Simulation summary

free-standing wz-GaN(10-10) (bulk space group P6_3mc, thickness of 6 cation layers) (bare slab subjected to a biaxial strain of -2%) was studied in one-shot HSE06 on r2SCAN+rVV10 orbitals and geometries (remark: not checked against measurements; the k-mesh can miss a band edge), where its E_vac − E_VBM averaged over both surfaces equals 6.42 eV, its E_vac − E_CBM averaged over both faces equals 3.58 eV and its calculated electronic band gap (counting any surface states) equals 2.8 eV.
a free-standing (112) film of 8 cation layers cut from tetragonal (P42/nmc) ZrO2 (indexed on a 3.6 × 3.6 × 5.2 Å cell, at -1.5% biaxial strain, bare) was studied in HSE06 on r2SCAN+rVV10 geometries (remark: this method missed its lab check; the k-mesh can miss a band edge), where its ionisation potential from the bulk valence band maximum averaged over the two faces equals 7.82 eV.
a freestanding HfO2 membrane with (101) faces and 6 cation layers, derived from the tetragonal P42/nmc polymorph (indexed on a 3.6 × 3.6 × 5.2 Å cell, bare, doped with 1 Zr for Hf per 45 Å² cell, dopants in the second cation layer) was studied in one-shot HSE06 on r2SCAN+rVV10 orbitals and geometries (remark: not checked against measurements; the doped film is only metastable; the k-mesh can miss a band edge), where its ionization energy of the surface near the dopants equals 7.91 eV, its ionization potential on the side away from the dopants equals 7.90 eV, its dopant-side electron affinity equals 2.05 eV, its electron affinity (E_vac − E_C), far face equals 2.05 eV and its calculated electronic band gap (counting any surface states) equals 5.9 eV.
a polar o-phase (Pca21) HfO2 (001) film with 12 layers of metal ions and vacuum on both sides (P_s along c, 1 × (OH⁻ on the + face, H⁺ on the − face) adsorbed per cell of area 26 Å²) was studied in one-shot HSE06 on r2SCAN+rVV10 orbitals and geometries (remark: not checked against measurements; sensitive to the arrangement of H; the k-mesh can miss a band edge), where its IP of the P+ surface equals 7.79 eV, its ionization energy (IE) at the face with negative polarization charge equals 7.14 eV, its electron affinity (EA) on the face with positive polarisation charge equals 2.69 eV, its electron affinity E_vac − E_C on the side with negative bound polarization charge equals 2.05 eV and its calculated electronic band gap (counting any surface states) equals 5.1 eV.
Within one-shot HSE06 on r2SCAN+rVV10 orbitals and geometries, a free-standing rutile (P42/mnm) SnO2(110) slab with 4 cation layers (2×1 slab model with a 43 Å² cross section, 2 HCl added to each of its two faces) (remark: not checked against measurements; sensitive to the arrangement of H; the k-mesh can miss a band edge) is found to have an E_vac − E_VBM averaged over both surfaces of 7.85 eV.
a free-standing (100) film of 6 cation layers cut from polar orthorhombic (Pca21) HfO2 (polar axis c, 1×2 cell, bare, doped with 2 Y for Hf and 1 O vacancy per 51 Å² cell, dopants in the second cation layer) was studied in r2SCAN+rVV10 (remark: not checked against measurements; the k-mesh can miss a band edge), where its ionization energy of the surface near the dopants equals 7.15 eV, its ionization potential on the side away from the dopants equals 7.67 eV, its dopant-side electron affinity equals 3.23 eV, its electron affinity (E_vac − E_C), far face equals 3.76 eV and its calculated electronic band gap (counting any surface states) equals 3.9 eV.
Within one-shot HSE06 on r2SCAN+rVV10 orbitals and geometries, a free-standing rutile (P42/mnm) GeO2(100) slab with 8 cation layers (clean surface) (remark: not checked against measurements; the k-mesh can miss a band edge) is found to have an E_vac − E_VBM averaged over both surfaces of 9.61 eV, an E_vac − E_CBM averaged over both faces of 5.72 eV and a calculated electronic band gap (counting any surface states) of 3.9 eV.
Within one-shot HSE06 on r2SCAN+rVV10 orbitals and geometries, free-standing rs-MgO(210) (bulk space group Fm-3m, thickness of 16 cation layers) (2×1 slab model with a 39 Å² cross section, 2 H2O added to each of its two faces) (remark: this method missed its lab check; sensitive to the arrangement of H; the k-mesh can miss a band edge) is found to have an ionisation potential from the bulk valence band maximum averaged over the two faces of 5.87 eV.